crystal & system & method & remark & Rh-C distance in the transition state (breaking bond) [Å] & magnitude of the transition state's imaginary frequency (rigid slab) [cm-1] & net Bader charge on the adsorbate in the transition state [e] & zero-point correction to the forward barrier [eV] \\
\hline
surface step Rh(acac)(CO)2* → Rh(acac)(CO)* + CO* on B-precovered Rh(211) (11.2 B/nm²) & 1.78 nm² cell, acac: acetylacetonate & rev-vdW-DF2 & the surface itself rearranges & 2.77 & 115 & -0.43 & -0.03 \\